Crystal, Symmetry, Case, Theory, Remark, Total magnetization of the cell [μB], Largest local spin magnetic moment μ_spin [μB]
hexagonal ordered Mo0.5W0.5Se2, "P-6m2, #187", "neutral H interstitial, periodic cell with 24 atoms", DFT-LDA, doubtful, 0.029, 0.004
antifluorite Mg2Ge, Fm-3m, "neutral Mg vacancy, 24-atom cell", DFT-LDA, -, 0.000, 0.000
orthorhombic CaSrGe, "Pnma, #62", "neutral Ca vacancy, periodic cell with 24 atoms", DFT (PBE), "doubtful: the moment doesn't fit the electron count, so bands are partly filled on this k-mesh", 1.155, 0.058
monoclinic In2Li2SeS3, "C2, #5", "S-site P (site 2 of 2), 16.7% P doping", r2SCAN meta-GGA, -, 1, 0.445
cubic AlN, "F-43m, #216", "neutral H interstitial, periodic cell with 32 atoms", DFT-LDA, doubtful, 0.000, 0.000
tetragonal ZrGeO4, "P4/nbm, #125", "neutral F interstitial, periodic cell with 24 atoms", DFT (PBE), "doubtful: the moment doesn't fit the electron count, so bands are partly filled on this k-mesh", 0.875, 0.071
tetragonal ordered Sn0.5Ge0.5O2, "P-421m, #113", "neutral Sn vacancy, periodic cell with 24 atoms", RPBE, -, 3.981, 0.566
trigonal Zn2CdS3, "P3m1, #156", "Cd-site Sb, 1 of 4 replaced", PBEsol+D3, "doubtful: the moment doesn't fit the electron count, so bands are partly filled on this k-mesh", 0.888, 0.180
hexagonal ordered AlTe0.5Se0.5, "P63mc, #186", "Se-site Sb, 1 of 8 replaced", rev-vdW-DF2, "doubtful: the moment doesn't fit the electron count, so bands are partly filled on this k-mesh", 0.556, 0.061
tetragonal Ru2LaRbO6, "P4/mmm, #123", "neutral O vacancy (site 1 of 3), periodic cell with 30 atoms", DFT (PBE), doubtful, 1.949, 1.111
hexagonal TiSiO4, "P-6m2, #187", "Si-site Al, 1 of 6 replaced", DFT-LDA, "doubtful: the moment doesn't fit the electron count, so bands are partly filled on this k-mesh", 0.778, 0.109
CoCO3, R-3c, "B substituting for C, 25% B", TASK, not the ground state, 13, 2.933